DFT results

1. hexagonal Zr<sub>3</sub>Ga [P6<sub>3</sub>/mmc]: DFT (r2SCAN) density 6.90 g/cm³, energy above competing phases 70 meV/atom, cohesive energy 5.31 eV/atom, states at Fermi level 0.66 per eV per atom